Simulation summary

elpasolite (AlNaK$_{2}$F$_{6}$), $\mathrm{Ag_{Na}}$ defect, 1 in 4 by AM05 (remark: doubtful: it includes the strain energy of another functional's geometry) → substitution energy 4.23 eV
MoTiSi$_{2}$ in Pmm2, $\mathrm{Ge_{Si}}$ defect (next to 2 Mo, 6 Si and 4 Ti), 1 in 16 by revTPSS (remark: doubtful: it includes the strain energy of another functional's geometry) → substitution energy 0.22 eV